Task: estimate the r2SCAN+rVV10 result for Ag₂Ga₂Te₃Se [C2].
Answer: rms displacement at 298 K (Te, a) 0.133 Å, rms displacement at 298 K (Te, b) 0.123 Å, rms displacement at 298 K (Te, c) 0.120 Å, rms displacement at 298 K (Se, a) 0.114 Å, rms displacement at 298 K (Se, b) 0.120 Å and rms displacement at 298 K (Se, c) 0.124 Å

Q: What does r2SCAN meta-GGA give for HgCd5O6 [C2/m]?
A: The rms displacement at 298 K (Hg, a) is 0.084 Å, the rms displacement at 298 K (Hg, b) is 0.082 Å, the rms displacement at 298 K (Hg, c) is 0.085 Å, the rms displacement at 298 K (Cd, a) is 0.082 Å, the rms displacement at 298 K (Cd, b) is 0.080 Å and the rms displacement at 298 K (Cd, c) is 0.082 Å.

Q: What does r2SCAN meta-GGA give for BaPtRuO₆ [P312]?
A: The rms displacement at 298 K (O, c) is 0.111 Å and the rms displacement at 298 K (O, perpendicular to c) is 0.100 Å.

Task: estimate the r2SCAN+rVV10 result for Hg₂CdS₃ [Cmc2₁].
Answer: rms displacement at 298 K (S, a) 0.139 Å, rms displacement at 298 K (S, b) 0.140 Å and rms displacement at 298 K (S, c) 0.145 Å

Task: estimate the r2SCAN+rVV10 result for Ag₂CdGeTe₂Se₂ [Fmm2].
Answer: rms displacement at 298 K (Ge, a) 0.120 Å, rms displacement at 298 K (Ge, b) 0.119 Å, rms displacement at 298 K (Ge, c) 0.118 Å, rms displacement at 298 K (Te, a) 0.197 Å, rms displacement at 298 K (Te, b) 0.129 Å and rms displacement at 298 K (Te, c) 0.141 Å

Q: What does r2SCAN+rVV10 give for Ba₂LaInS₅ [Cmc2₁]?
A: The rms displacement at 298 K (In, a) is 0.094 Å, the rms displacement at 298 K (In, b) is 0.163 Å, the rms displacement at 298 K (In, c) is 0.112 Å, the rms displacement at 298 K (S, a) is 0.098 Å, the rms displacement at 298 K (S, b) is 0.114 Å and the rms displacement at 298 K (S, c) is 0.107 Å.

Task: estimate the r2SCAN+rVV10 result for Ba3In2As4 [C2/m].
Answer: rms displacement at 298 K (As, c) 0.110 Å

Task: estimate the r2SCAN+rVV10 result for Ba₂InAlSe₅ [Cmc2₁].
Answer: rms displacement at 298 K (Ba, a) 0.094 Å, rms displacement at 298 K (Ba, b) 0.125 Å, rms displacement at 298 K (Ba, c) 0.120 Å, rms displacement at 298 K (In, a) 0.100 Å, rms displacement at 298 K (In, b) 0.150 Å and rms displacement at 298 K (In, c) 0.119 Å

Task: estimate the r2SCAN+rVV10 result for Cu₂CdGeTe₂Se₂ [Fmm2].
Answer: rms displacement at 298 K (Se, a) 0.107 Å, rms displacement at 298 K (Se, b) 0.111 Å and rms displacement at 298 K (Se, c) 0.110 Å

Task: estimate the r2SCAN+rVV10 result for Au₂TeS [Cm].
Answer: rms displacement at 298 K (Au, a) 0.131 Å, rms displacement at 298 K (Au, b) 0.125 Å, rms displacement at 298 K (Au, c) 0.104 Å, rms displacement at 298 K (Te, a) 0.117 Å, rms displacement at 298 K (Te, b) 0.105 Å and rms displacement at 298 K (Te, c) 0.107 Å

Q: What does r2SCAN meta-GGA give for Cu₂ZnSnSe₂S₂ [Fmm2]?
A: The rms displacement at 298 K (S, a) is 0.095 Å, the rms displacement at 298 K (S, b) is 0.101 Å and the rms displacement at 298 K (S, c) is 0.096 Å.

Q: What does r2SCAN+rVV10 give for magnesium hexafluoroantimonate (MgSb₂F₁₂) [C2]?
A: The rms displacement at 298 K (F, a) is 0.120 Å, the rms displacement at 298 K (F, b) is 0.122 Å and the rms displacement at 298 K (F, c) is 0.122 Å.